ordered Ba0.5Sr0.5TiO3 in P4mm | r2SCAN (remark: doubtful) | orientationally averaged effective hole mass (harmonic average) 1.229 m₀
defect chalcopyrite Al2HgS4, cell parameters taken from HgGa2S4 | PBEsol (remark: doubtful) | orientationally averaged effective hole mass (harmonic average) 1.853 m₀
Zn3In2Si3N8 in Pm, -0.5% uniaxial strain along [100] | LDA | orientationally averaged effective hole mass (harmonic average) 0.822 m₀
S in P3221, at 1.5 GPa | PBE+D3(BJ) | orientationally averaged effective hole mass (harmonic average) 0.630 m₀
Mg3GeZn2O6 in P1 | PBEsol | orientationally averaged effective hole mass (harmonic average) 2.039 m₀
ordered AlP0.75As0.25 in Amm2, under uniaxial strain of +2.4% in the [010] direction | r2SCAN | orientationally averaged effective hole mass (harmonic average) 0.367 m₀ | strain energy 4.792 meV per atom | uniaxial stress (+ tensile, − compressive) 3.005 GPa
molybdenum sulfide selenide in P-3m1, -1.6% (0001) biaxial strain | r2SCAN+D3(BJ) (remark: doubtful) | orientationally averaged effective hole mass (harmonic average) 0.872 m₀
cubic lanthanum aluminum oxide, [001], [110] shear strain component = +1.12% | WC | orientationally averaged effective hole mass (harmonic average) 0.893 m₀ | strain energy 0.695 meV per atom | shear stress σs 1.834 GPa
GeSi5N8 in Pm, -2.25% biaxial strain in the (100) plane, other dimensions held | GFN1-xTB (tight binding) | orientationally averaged effective hole mass (harmonic average) 1.795 m₀ | strain energy 16.74 meV per atom | mean biaxial stress (tension positive) -10.81 GPa
ordered Mg0.6Zn0.4O in R-3m | AM05 | orientationally averaged effective hole mass (harmonic average) 1.180 m₀
lithium metaborate in P21/c, -0.5% (001) biaxial strain | GLLB-SC (remark: doubtful) | orientationally averaged effective hole mass (harmonic average) 2.143 m₀
Nb2LiAgO6 in R3, cell parameters taken from NaLiNb2O6 | WC (remark: doubtful) | orientationally averaged effective hole mass (harmonic average) 1.962 m₀
wurtzite cadmium(II) sulfide, +1.2% (11-20) biaxial strain | rSCAN | orientationally averaged effective hole mass (harmonic average) 0.388 m₀; vs experimental value: unstrained CdS (P63mc): hole mass 0.8 m_e (density-of-states)
GaAlN2 in Pmn21, +2.4% uniaxial strain along [100] | PBE | orientationally averaged effective hole mass (harmonic average) 0.587 m₀ | strain energy 5.672 meV per atom | uniaxial stress (+ tensile, − compressive) 6.820 GPa
SrKCO3F in P-6m2, under uniaxial strain of +1.5% in the [0001] direction | PBE (remark: doubtful) | orientationally averaged effective hole mass (harmonic average) 1.989 m₀
ordered PbZr0.5Ti0.5O3 in R3m | r2SCAN | orientationally averaged effective hole mass (harmonic average) 0.666 m₀
ordered In0.5Ga0.25Al0.25N in Cm, under uniaxial strain of +1.5% in the [100] direction | GLLB-SC | orientationally averaged effective hole mass (harmonic average) 0.370 m₀
wurtzite aluminum antimonide in P63mc, +0.75% (0001) biaxial strain | optB88-vdW | orientationally averaged effective hole mass (harmonic average) 0.198 m₀ | strain energy 1.188 meV per atom | mean biaxial stress (tension positive) 0.839 GPa; vs experimental value: unstrained AlSb (zincblende, F-43m): hole mass 0.4 m_e (300 K)
ordered W0.75Mo0.25O3 in I4mm, under uniaxial strain of -1.6% in the [110] direction | r2SCAN (remark: doubtful) | orientationally averaged effective hole mass (harmonic average) 1.592 m₀
CaMg2Sb2 in P-3m1, -1.2% uniaxial strain along [1-100] | PBE | orientationally averaged effective hole mass (harmonic average) 0.212 m₀ | strain energy 0.863 meV per atom | uniaxial stress (+ tensile, − compressive) -0.784 GPa
Si2GeO6 in C2 | PBE (remark: doubtful) | orientationally averaged effective hole mass (harmonic average) 3.464 m₀
ScInO3 in Cm, cell parameters taken from InGaO3 | mBJ | orientationally averaged effective hole mass (harmonic average) 2.005 m₀
InAl5P6 in P31m | r2SCAN | orientationally averaged effective hole mass (harmonic average) 0.420 m₀ | G_Hill 47.07 GPa | Young's modulus (Voigt–Reuss–Hill average) 119.5 GPa | c11 155.2 GPa | c12 59.20 GPa
ordered InTe0.5Se0.5, 2D form, biaxial in-plane strain ε = +1% | LDA | orientationally averaged effective hole mass (harmonic average) 0.725 m₀ | strain energy 1.159 meV per atom | mean normal membrane stress (tension positive) 0.327 N/m